At the GGA-PBEsol level, a sheet of NbSe2 (space group P63/mmc) (2 layers) shows an average DOS within approximately ±0.2 eV of the Fermi level of 0.886 states/eV per atom.